| compound | space group | system | functional | remark | result | measured |
|---|---|---|---|---|---|---|
| Cr2WNbN2 | P4/nmm, no. 129 | (100) surface plane, 9.0 Å thick | PBE | doubtful | surface energy 2.90 J m-2 | - |
| NiCo3Pd2O6 | C2/m, no. 12 | (100) surface plane, 21.4 Å thick | PBE | - | electron work function 5.02 eV | - |
| rock-salt InAs | - | (001) surface plane, 11.3 Å thick | PW91 | - | surface energy 0.32 J m-2 | InAs (F-43m): surface energy 0.43 J/m² (single crystal, (110) face, indentation) |
| LaBi2FeO6 | R3 | - | PBEsol | - | lattice parameter a 5.910 Å; length of lattice vector c 14.57 Å | - |